DFT results

Formula  Space group  Case  Method  Remark  Result
CsSc4Ir12Zn2Ge2  I4/mmm  -  r2SCAN  -  mean surface energy of the equilibrium morphology 0.74 J/m2; surface area fraction of the dominant form on the equilibrium crystal shape 71 %; flatness of the minimum-surface-energy crystal shape 4.97; elongation ratio of the Wulff shape 1; sphericity Ψ of the equilibrium particle shape 0.62; formation energy at a particle size of 5 nm -0.393 eV/atom
K₁₂Mg₁₁AlTe₁₂SCl₁₁  P1, triclinic  -  HSE06  -  calculated band gap Eg 3.37 eV
LaW₂SbO₉  C2/c, monoclinic  -  r2SCAN  -  ΔHf -2.49 eV/atom
LiBaP  P6̄m2, hexagonal  (101̄1) facet  r2SCAN  -  E_surf 0.61 J/m2
CsRb₃InHf₂ZrSbO₁₂  P3m1, trigonal  -  r2SCAN  -  D_calc 6.91 g/cc; formation energy with respect to competing phases 44 meV/atom
In₈Ga₆AlMoF₃₂  C2/m, monoclinic  -  r2SCAN  the magnetic order is undecided  maximum local magnetic moment 1.67 Bohr magnetons; volume magnetization μ0M 0.05 T; energy change from FM to the most stable non-FM ordering 0.0 meV per magnetic atom
CsBeSi3P5  C2/c  -  r2SCAN  -  atomic volume 21.4 A^3/atom
LaSn  Cmcm  -  r2SCAN  -  D_calc 6.62 g/cc; atomization energy per atom 4.52 eV/atom; density of states at the Fermi level 0.724 per eV per atom
Cu₆Au₃Si  C2/m, monoclinic  -  r2SCAN  -  ΔHf -0.02 eV/atom
CsRbNaFeF6  F-43m  -  r2SCAN+U  -  D_calc 4.31 g/cc; formation energy with respect to competing phases 5 meV/atom
Rb₃MnRh₂Sn₄O₁₄  P1̄, triclinic  -  r2SCAN  -  D_calc 5.08 g/cc; formation energy with respect to competing phases 26 meV/atom; atomization energy per atom 4.57 eV/atom
CsKPtTe₂Se  P1̄, triclinic  -  r2SCAN+rVV10  -  shear modulus of elasticity 7 GPa; Young's modulus 18 GPa